Within PBEsol on HSE06 geometries, a nearest-neighbor Ge_{La}–O_{i} pair in hexagonal lanthanum oxide (space group P-3m1) (charge +2, spin 1/2, about C1 symmetry, nucleus: La with 7 O at 2.34 to 2.81 Å, 4.78 Å from the atom with the most spin) (remark: the isotropic part lacks core polarization) is found to have an isotropic ¹³⁹La hyperfine coupling a of 9.68 MHz and an axial ¹³⁹La hyperfine coupling b (A∥ = a + 2b) of 3.22 MHz.